DFT results

| Crystal | Case | Method | Remark | Result |
|---|---|---|---|---|
| amorphous In-Zn mixed oxide with a molar In-to-Zn ratio of 1:3 | Zn atom (neighbours O at 1.94, 1.96 and 2.10 Å; H at 1.57 Å; nearest metal Zn at 2.82 Å; 1.57 Å from the defect) at an O vacancy with one H 4.1 Å away (charge -1; as H on metal; the missing O was bonded to 1 In and 3 Zn; the metals nearest to the vacant site are In at 1.4 Å, Zn at 1.8 Å, Zn at 2.1 Å, Zn at 2.7 Å and Zn at 3.3 Å) | r2SCAN meta-GGA | such values missed their lab check; a learned potential made the glass; it may ionize in a larger cell; metals trap two of the electrons, and in HSE06 such forms are almost never as stable as charge +1; the sign means little, as η is near 1 | ⁶⁷Zn C_Q 26.1 MHz; quadrupole asymmetry parameter η 1 |
| amorphous In-Ga-Zn oxide (In:Ga:Zn = 1:3:6) | Zn atom (bonded to 3 O and 1 H; to 5 O without the defect; 1.67 Å from the defect) at an O vacancy holding one H (charge -1; as H on metal; the missing O was bonded to 1 Ga and 3 Zn; nearest metals Zn at 1.7 Å, Ga at 1.8 Å, Zn at 2.1 Å, Zn at 2.1 Å and Ga at 3.4 Å) | r2SCAN meta-GGA | such values missed their lab check; a learned potential made the glass; it may ionize in a larger cell; metals trap two of the electrons, and in HSE06 such forms are almost never as stable as charge +1 | ⁶⁷Zn C_Q 16.7 MHz; quadrupole asymmetry parameter η 0.77 |
| amorphous In-Zn mixed oxide with a molar In-to-Zn ratio of 1:2 | Zn atom (bonded to 4 O; 2.46 Å from the defect) at an O vacancy holding two H (charge +2; as one H on metal and a hydroxyl; the missing O was bonded to 2 In and 1 Zn; nearest metals Zn at 1.9 Å, In at 2.0 Å, In at 2.0 Å, In at 3.2 Å and Zn at 3.9 Å) | HSE06 on r2SCAN geometries | such values missed their lab check; a learned potential made the glass | ⁶⁷Zn C_Q -23.4 MHz |
| amorphous Ga-Zn mixed oxide with a molar Ga-to-Zn ratio of 1:2 | Zn atom (bonded to 4 O at 1.91 to 2.11 Å) (the higher in coupling of 2 such), defect-free, quenched sample 5 | r2SCAN meta-GGA | such values missed their lab check; a learned potential made the glass | ⁶⁷Zn C_Q 19.3 MHz; quadrupole asymmetry parameter η 0.49 |
| amorphous multicomponent oxide with In, Ga and Zn cations in a mole ratio of 2:1:3 | Zn atom (bonded to 4 O; 3.04 Å from the defect) at an O vacancy holding one H (charge +1; as H on metal; the missing O was bonded to 2 In and 1 Ga; nearest metals In at 2.1 Å, In at 2.3 Å, Ga at 2.7 Å, Zn at 3.0 Å and Ga at 3.2 Å) | r2SCAN meta-GGA | such values missed their lab check; a learned potential made the glass; includes a lasting rearrangement of the glass | ⁶⁷Zn C_Q 24.0 MHz; quadrupole asymmetry parameter η 0.89 |
| amorphous In-Ga-Zn oxide (In:Ga:Zn = 1:1:2) | Zn atom (bonded to 4 O; 3.50 Å from the defect) at an O vacancy holding one H (charge +1; as H on metal; the missing O was bonded to 2 In and 2 Zn; nearest metals Zn at 1.7 Å, In at 2.2 Å, In at 2.5 Å, Zn at 2.7 Å and Ga at 3.2 Å) | r2SCAN meta-GGA | such values missed their lab check; a learned potential made the glass | ⁶⁷Zn C_Q -25.5 MHz; quadrupole asymmetry parameter η 0.31 |
| amorphous In-Zn mixed oxide with a molar In-to-Zn ratio of 1:5 | Zn atom (bonded to 4 O; 3.92 Å from the defect) at interstitial H (charge -1; as H on metal; nearest metals In at 1.8 Å, Zn at 2.7 Å, In at 2.8 Å, Zn at 2.9 Å and Zn at 2.9 Å) | r2SCAN meta-GGA | such values missed their lab check; a learned potential made the glass; usually not the lowest form at this charge; includes a lasting rearrangement of the glass | ⁶⁷Zn C_Q -20.0 MHz; quadrupole asymmetry parameter η 0.60 |
| glassy InGaZnO4 | Zn atom (bonded to 3 O; to 4 O without the defect; 2.40 Å from the defect) at an O vacancy (charge +2; the missing O was bonded to 4 Zn; nearest metals Zn at 2.3 Å, Zn at 2.4 Å, Zn at 2.4 Å, Zn at 3.3 Å and Zn at 3.4 Å) | LAK on r2SCAN geometries | such values missed their lab check; a learned potential made the glass | ⁶⁷Zn C_Q 57.4 MHz |